Q: What does PBEsol on HSE06 geometries give for In_{Hf} in m-hafnium oxide (charge 0, spin 1/2, about C1 symmetry, nucleus: Hf with 7 O at 2.07 to 2.18 Å, 2.07 Å from the atom with the most spin) (remark: a lower, rearranged state exists; the isotropic part lacks core polarization)?
A: The isotropic ¹⁷⁷Hf hyperfine coupling a is -16.8 MHz and the axial ¹⁷⁷Hf hyperfine coupling b (A∥ = a + 2b) is 0.48 MHz.